## Ca4F6BrCl in Pm
r²SCAN results
remark: doubtful: it includes the strain energy of another functional's geometry
E_mix (ref. Ca2F3Cl and Ca2F3Br, both R3m): 2.209 meV atom⁻¹